DFT results

formula, system, functional, remark, "log10(θ) at adsorption-desorption equilibrium for the intact molecule, 250 °C, reactions ignored"
clean (0001) surface of ruthenium, "bis(2,4-dimethylpentadienyl)ruthenium adsorbed on a full inhibitor layer of (dimethylamino)trimethylsilane (bound by SiMe3(NMe2) → SiC5H14N* + ½ H2; 1.9 per nm²), surface cell area 1.57 nm², p = 10 Pa", transition-state theory on r2SCAN+rVV10, not checked against measurements; with estimated vibrations, -9.1